Calculated properties

Compound	Case	Theory	Remark	lg(k_fwd/s⁻¹) at 200 °C	lg(k_fwd/s⁻¹) at 300 °C	lg(k_fwd/s⁻¹) at 400 °C
the reaction MoCp(CO)2(NO)* → MoCp(CO)2* + NO* on Mo(110) precovered with 1.1 (Cp) per nm²	1.75 nm² cell	harmonic transition-state theory on rev-vdW-DF2	this method missed its lab check on clean surfaces' barriers; it may split as it lands; only an estimate, as no saddle converged; may be too fast, as any rise to the separated fragments isn't counted	7.6	8.6	9.3